Calculated properties

hexagonal Nb4C2PS in P-6m2 was studied in PBEsol, where its resistivity at 300 K equals 32 μΩ cm.
hexagonal Al3Cu2La in P6/mmm was studied in HSE06 (remark: without LO-TO splitting), where its top optical phonon equals 401 cm⁻¹.
Within r2SCAN, tetragonal Mo7Ta in P4/mmm (remark: without LO-TO splitting) is found to have a top optical phonon of 265 cm⁻¹.
tetragonal Cu4Sc2Mg2B in I4/mmm was studied in HSE06, where its computed band gap equals 0.0 eV.
Within r2SCAN, tetragonal ordered Ga0.2Sc0.8N in I4/m is found to have an elastic Debye temperature of 814.8 K.
Cd5S2Se3 in R3m (-1% biaxial strain in the (0001) plane) was studied in Stillinger-Weber (force field), where its energy relative to the unstrained cell equals 2.062 meV/atom and its mean in-plane stress, positive in tension equals -1.265 GPa.
BeCdGeS3O in P1 (+2% biaxial strain in the (010) plane) was studied in PBEsol, where its volume equals 19 Å³ per atom.
monoclinic CuAuRb2Se2 in C2/m (uniaxial strain ε = +2% along [001]) was studied in HSE06, where its computed smallest direct gap equals 2.456 eV.
Within HSE12s, rhombohedral In2B5N6P in R3m (in the unit cell of Ga2B5N6P) is found to have a density of states within about 0.4 eV of the Fermi level of 0.096 states/eV per atom.
Within SevenNet-l3i5 (machine-learned potential), tetragonal SnCuLiMgS4 in I-4 (biaxially strained by +3% in the (001) plane, cell otherwise fixed) is found to have an energy relative to the unstrained cell of 11.57 meV/atom and a mean in-plane stress, positive in tension of 2.654 GPa.
tetragonal PdBaGe3 in I4mm was studied in PBEsol, where its lowest optical phonon at the zone centre (negative if imaginary) equals 98.79 cm⁻¹.
Within PBEsol, tetragonal InAl2P2Bi in I-4m2 is found to have a bulk modulus of 63 GPa.
orthorhombic InAl4P3Se3 in Pmm2 was studied in r2SCAN, where its lowest optical phonon at the zone centre (negative if imaginary) equals 51.36 cm⁻¹, its mean electronic relative permittivity equals 6.586 and its long-wavelength refractive index (mean over directions) equals 2.566.
tetragonal PbGa2MgN4 in I-42m was studied in PBEsol, where its volume equals 13 Å³ per atom.
tetragonal BiAgF4 in P4/mmm was studied in PBEsol+D4, where its static permittivity equals 28.
gamma-nickel orthosilicate was studied in HSE06, where its computed band gap equals 4.7 eV.